Simulation summary

crystal, space group, system, functional, remark, result
MgCdZn2S4, I-42m, -, TASK, -, harmonic average of the effective mass of holes over crystal directions 0.568 m0
SrHgS2O8, R-3, -, DFT-HSE06, doubtful, harmonic average of the effective mass of holes over crystal directions 2.397 m0
PbCdTe2, R3m, -, DFT-r2SCAN, -, harmonic average of the effective mass of holes over crystal directions 0.492 m0
Sb2TeO6, Aea2, -, SCAN, -, harmonic average of the effective mass of holes over crystal directions 1.172 m0
KAg3ZrSe2S2, Cmm2, "+3% (001) biaxial strain, out-of-plane dimension fixed", AM05, -, harmonic average of the effective mass of holes over crystal directions 0.963 m0
CF5NS2, P-1, (100) in-plane biaxial strain of -1%, rev-vdW-DF2, doubtful, harmonic average of the effective mass of holes over crystal directions 5.465 m0
AuCl3 (gold(III) chloride), P21/c, "+1% (001) biaxial strain, out-of-plane dimension fixed", DFT (LDA), doubtful, harmonic average of the effective mass of holes over crystal directions 3.064 m0
KScIn2Br6, R3, -, DFT-r2SCAN, -, harmonic average of the effective mass of holes over crystal directions 2.536 m0
RbOsF6, R-3m, -, AM05, doubtful, harmonic average of the effective mass of holes over crystal directions 7.014 m0
Ca4HgTe4S, Immm, -, DFT-r2SCAN, -, harmonic average of the effective mass of holes over crystal directions 0.363 m0
Hf2PtNiGe2, R3m, at the lattice parameters of Ti2PtNiGe2, DFT-PBEsol, -, harmonic average of the effective mass of holes over crystal directions 0.612 m0; Voigt–Reuss–Hill shear modulus 90.50 GPa; modulus of elasticity (Hill average) 241.3 GPa; elastic modulus C11 359.9 GPa; elastic modulus C12 186.3 GPa
tetragonal potassium niobate, -, +3.6% [110]/[001] shear strain, DFT-PBEsol, doubtful, harmonic average of the effective mass of holes over crystal directions 1.480 m0
LiNbRhIn, F-43m, -, DFT-PBEsol, -, harmonic average of the effective mass of holes over crystal directions 0.284 m0; Voigt–Reuss–Hill shear modulus 71.23 GPa; modulus of elasticity (Hill average) 184.9 GPa; elastic modulus C11 215.0 GPa; elastic modulus C12 121.3 GPa
C3ClN, P21/m, 3 GPa, GLLB-SC, -, harmonic average of the effective mass of holes over crystal directions 1.315 m0
Ca3V2O8 (calcium orthovanadate), C2, -, DFT-PBEsol, -, harmonic average of the effective mass of holes over crystal directions 2.302 m0
CsGeSbI6, P-31m, -, DFT-PBEsol, -, harmonic average of the effective mass of holes over crystal directions 1.096 m0; energy relative to the P312 ordering 47.58 meV/atom
In2O3 (indium oxide), Cmc21, (001) in-plane biaxial strain of +3%, DFT (LDA), doubtful, harmonic average of the effective mass of holes over crystal directions 2.352 m0
KSbN2, Fd-3m, -, DFT-r2SCAN, doubtful, harmonic average of the effective mass of holes over crystal directions 1.571 m0
CdMnS2, Cm, (100) in-plane biaxial strain of -0.5%, DFT (LDA), doubtful, harmonic average of the effective mass of holes over crystal directions 0.876 m0
LiBGeS4, C2, -, PBEsol+D3(BJ), doubtful, harmonic average of the effective mass of holes over crystal directions 0.843 m0
Cs4Au2PBi, Amm2, -, r2SCAN+rVV10, -, harmonic average of the effective mass of holes over crystal directions 1.002 m0; median of the energy distribution of optical transitions 3.374 eV
AgAuCaO2, C2/c, -, DFT-PBEsol, -, harmonic average of the effective mass of holes over crystal directions 0.734 m0
Mg4Sb2S, I4/mmm, -, r2SCAN+SOC, -, harmonic average of the effective mass of holes over crystal directions 0.234 m0
NaLi2Y3S6, C2/m, -, r2SCAN+SOC, -, harmonic average of the effective mass of holes over crystal directions 1.041 m0